Compound  Case  Functional  Remark  Sb 3d5/2 binding energy (referenced to the vacuum level of the adsorbate-free surface, calibrated to one measured line) [eV]
(101)-oriented α-cristobalite SiO2 with a single-silanol surface concentration of 4.9 × 10¹⁴ cm⁻²  Sb atom (in a molecule with no bond to the surface; bonded to 3 O) of intact adsorbed Sb(OEt)3, 0.61 nm⁻² coverage  HSE06 ΔSCF on r2SCAN+rVV10 geometries  its lab check passed, but had no case like this; its calibration, in a metal, may not carry over; less sure, as electrons probably drifted into a level that the hole pulls down  536.07